Simulation summary

rhombohedral ordered In0.5Ga0.5Sb0.5As0.5 in R3m, Cd-for-In substitution, 1 in 7; PBEsol (remark: doubtful); DOS within ~0.4 eV of E_F: 0.158 states/eV per atom
hexagonal Rh2Al5 in P63/mmc, neutral Al monovacancy (next to 8 Al and 4 Rh), 28-atom cell; revPBE; DOS within ~0.4 eV of E_F: 0.309 states/eV per atom
Si2CGe in R3m, B substituting for C, 1 in 7; GFN1-xTB (tight binding); DOS within ~0.4 eV of E_F: 0.142 states/eV per atom
pyrite-type platinum diantimonide, neutral Pt monovacancy, 24-atom cell; PBE; DOS within ~0.4 eV of E_F: 0.393 states/eV per atom
TaMoS4, neutral Ta-on-Mo antisite in a sheet, 36-atom cell; r2SCAN; DOS within ~0.4 eV of E_F: 0.428 states/eV per atom
hexagonal tungsten mononitride in P63mc, (10-10) surface plane, 10.1 Å film; LDA; DOS within ~0.4 eV of E_F: 0.622 states/eV per atom
cubic SrPt3O4 in Pm-3n; PBE; DOS within ~0.4 eV of E_F: 0.223 states/eV per atom
tetragonal LiZrSiP in P4/nmm, Zn-for-Li substitution, 1 in 8; rev-vdW-DF2; DOS within ~0.4 eV of E_F: 0.207 states/eV per atom
cubic silicon diphosphide, B-for-P substitution, 1 in 16; PBE; DOS within ~0.4 eV of E_F: 0.211 states/eV per atom
HfNbAlC in P-3m1, Ga substituting for Al, 1 in 8; r²SCAN+SOC; DOS within ~0.4 eV of E_F: 0.326 states/eV per atom
tetragonal Nb2Ru3Co3 in P-4m2, Au-for-Ru substitution (next to 4 Co, 4 Nb and 4 Ru), 16.7% Au; PBE; DOS within ~0.4 eV of E_F: 1.006 states/eV per atom
cubic Ga3Te4 in Fd-3m, Zn-for-Ga substitution (4-fold site), 16.7% Zn; SCAN; DOS within ~0.4 eV of E_F: 0.226 states/eV per atom
CuPt-ordered Ga2AsSb in R3m, P substituting for As, 1 in 7; PBEsol (remark: doubtful); DOS within ~0.4 eV of E_F: 0.043 states/eV per atom
hexagonal NbPb2 in P6222, Mo-for-Nb substitution, 16.7% Mo; optB88-vdW; DOS within ~0.4 eV of E_F: 0.602 states/eV per atom
MnFeNi6 in Fm-3m, Pd substituting for Ni, 1 in 24; r2SCAN; DOS within ~0.4 eV of E_F: 0.531 states/eV per atom; spin polarization near the Fermi level: -42.54 %; net spin magnetisation per cell: 43.42 Bohr magnetons; largest atomic spin magnetic moment: 3.555 Bohr magnetons
tetragonal Ti4Nb3Al9 in P4/mmm, neutral Nb monovacancy (site 2 of 2), 32-atom cell; LAK; DOS within ~0.4 eV of E_F: 0.572 states/eV per atom